* rock-salt scandium monoantimonide (Fm3̄m, #225): r²SCAN + Boltzmann transport with electron-phonon scattering (remark: this method missed its lab check; without dispersion, so weakly bound layers or chains may lie too far apart) electron-phonon resistivity ρe-ph at T = 295 K 16.6 uOhm cm, electron mean free path at 295 K, ρλ/ρph 29.8 nm
* In₂LiPt (Fm3̄m, #225): r²SCAN + Boltzmann transport with electron-phonon scattering (remark: this method missed its lab check) electron-phonon resistivity ρe-ph at T = 295 K 8.94 uOhm cm, electron mean free path at 295 K, ρλ/ρph 13.3 nm
* titanium monosulphide (TiS) (P6̄m2, #187): PBEsol + Boltzmann transport with electron-phonon scattering (remark: the same calculation in r2SCAN missed its lab check) electrical resistivity due to phonon scattering at 295 K, current along a 33.8 uOhm cm, phonon-limited electrical resistivity along c at 295 K 18.8 uOhm cm, resistivity due to phonon scattering at T = 295 K (1/σ_avg, with σ averaged over directions) 26.7 uOhm cm, electron mean free path at 295 K, ρλ/ρph 29.7 nm
* half-Heusler CuMgSb: r²SCAN + Boltzmann transport with electron-phonon scattering (remark: this method missed its lab check) electron-phonon resistivity ρe-ph at T = 295 K 25.8 uOhm cm, electron mean free path at 295 K, ρλ/ρph 23.7 nm
* beta1-divanadium hydride, axes b < a < c: PBEsol + Boltzmann transport with electron-phonon scattering (remark: the same calculation in r2SCAN missed its lab check; the lattice has imaginary phonons at 295 K in one or more functionals) resistivity due to phonon scattering at T = 295 K (1/σ_avg, with σ averaged over directions) 19.1 uOhm cm, electron mean free path at 295 K, ρλ/ρph 3.60 nm
* RhTi₂ (I4/mmm, #139): PBEsol + Boltzmann transport (remark: the same calculation in r2SCAN missed its lab check) electrical resistivity due to phonon scattering at 295 K, current along a 8.12 uOhm cm, phonon-limited electrical resistivity along c at 295 K 14.4 uOhm cm, ρph,avg at 295 K (average over directions) 9.50 uOhm cm
* AuCd-type MoPt, axes b < a < c: PBEsol + Boltzmann transport with electron-phonon scattering (remark: the same calculation in r2SCAN missed its lab check) electrical resistivity due to phonon scattering at 295 K, current along a 17.8 uOhm cm, ρph along the b axis at 295 K 16.1 uOhm cm, phonon-limited electrical resistivity along c at 295 K 35.9 uOhm cm, resistivity due to phonon scattering at T = 295 K (1/σ_avg, with σ averaged over directions) 20.5 uOhm cm, electron mean free path at 295 K, ρλ/ρph 4.46 nm
* FeB-type hafnium monosilicide (Pnma, #62): r²SCAN + Boltzmann transport (remark: this method missed its lab check) electrical resistivity due to phonon scattering at 295 K, current along a 18.3 uOhm cm, ρph along the b axis at 295 K 16.9 uOhm cm, phonon-limited electrical resistivity along c at 295 K 18.3 uOhm cm, ρph,avg at 295 K (average over directions) 17.8 uOhm cm